Crystal  Symmetry  Method  Result
CuGaSi2As4  No. 82  a calculation of effective masses (r2SCAN on HSE06's structure, without spin-orbit coupling)  average hole effective mass 0.34 m_e; conduction-band density of states effective mass 0.27 m_e; electron effective mass in the lightest direction 0.17 m_e; largest principal value of the conduction-band effective mass tensor 0.18 m_e; energy separation to the next conduction band at the CBM 0.86 eV; hole DOS mass 0.40 m_e
rhombohedral GeSe  R3m  r2SCAN, averaged at 300 K  average hole effective mass 0.12 m_e
LiAuI4  No. 14  r2SCAN+rVV10, averaged at 300 K  average hole effective mass 1.87 m_e
CaPb2P2  P63/mmc  r2SCAN+rVV10, averaged at 300 K  average hole effective mass 0.24 m_e
BiSBr  No. 62  a calculation of effective masses (r2SCAN on HSE06+D3's structure, without spin-orbit coupling)  average hole effective mass 1.12 m_e; conduction-band density of states effective mass 1.46 m_e; electron effective mass in the lightest direction 0.27 m_e; largest principal value of the conduction-band effective mass tensor 1.56 m_e; energy separation to the next conduction band at the CBM 0.36 eV; hole DOS mass 1.73 m_e
Zr2Pd2InSb  I-42d  r2SCAN, averaged at 300 K  average hole effective mass 1.02 m_e
TlFeO2  I-42d  r2SCAN+rVV10, averaged at 300 K  average hole effective mass 1.90 m_e
Mn3GeSeS3  No. 160  r2SCAN+rVV10, averaged at 300 K  average hole effective mass 0.11 m_e
HgCdSi2As4  No. 82  a calculation of effective masses (r2SCAN on HSE06's structure, without spin-orbit coupling)  average hole effective mass 0.26 m_e; conduction-band density of states effective mass 0.06 m_e; electron effective mass in the lightest direction 0.05 m_e; largest principal value of the conduction-band effective mass tensor 0.06 m_e; energy separation to the next conduction band at the CBM 0.87 eV; hole DOS mass 0.30 m_e
ZnIn2SeS2  No. 156  r2SCAN+rVV10, averaged at 300 K  average hole effective mass 0.70 m_e
calcite-type AlBO3  No. 167  r2SCAN, averaged at 300 K  average hole effective mass 1.88 m_e
RbICl2  Pnma  r2SCAN+rVV10, averaged at 300 K  average hole effective mass 3.82 m_e
CsAg3Se2  No. 12  r2SCAN+rVV10, averaged at 300 K  average hole effective mass 0.68 m_e
ThZrN2I2  Pmmn  r2SCAN+rVV10, averaged at 300 K  average hole effective mass 1.29 m_e
Mg2PI  No. 166  r2SCAN+rVV10, averaged at 300 K  average hole effective mass 0.87 m_e
Zn2SbI  I-42d  r2SCAN+rVV10, averaged at 300 K  average hole effective mass 0.64 m_e
In5Cr3O12  I213  r2SCAN+U, averaged at 300 K  average hole effective mass 34.14 m_e
Lu2CI2  No. 164  r2SCAN+rVV10, averaged at 300 K  average hole effective mass 0.63 m_e
β-TeO3  -  r2SCAN, averaged at 300 K  average hole effective mass 3.47 m_e
Bi2CdS4  No. 12  r2SCAN+D4, averaged at 300 K  average hole effective mass 1.036 m_e
CaMnSn  No. 129  r2SCAN+rVV10, averaged at 300 K  average hole effective mass 0.45 m_e
Li2MnBr4  No. 65  r2SCAN+U+rVV10, averaged at 300 K  average hole effective mass 1.62 m_e
SrMg2N2  No. 164  r2SCAN+rVV10, averaged at 300 K  average hole effective mass 1.27 m_e
YSn2TaO6  No. 225  r2SCAN, averaged at 300 K  average hole effective mass 0.49 m_e